Computed values

| Compound | Symmetry | System | Method | Result |
|---|---|---|---|---|
| TaNi3 | Pmmn, #59 | - | MACE-MPA-0 (machine-learned potential) | ΔE_f -0.4 eV/atom |
| W6PtAl | Pm-3, #200 | - | PBEsol | ρ_calc 17.87 g/cc; average nearest-neighbor distance ⟨d_NN⟩ 2.537 Å; unit-cell parameter a 4.975 Å; ⟨d⟩ from the W site to its 14 NNs 2.891 Å |
| ordered AlP0.25As0.75 | Pm, #6 | - | PBE+D3(BJ) | hole eff. mass (directional harmonic avg.) 0.320 mₑ |
| SnGe3Si2N8 | Imm2, #44 | -2% biaxial strain in the (001) plane | PBEsol | calculated electronic band gap 2.2 eV |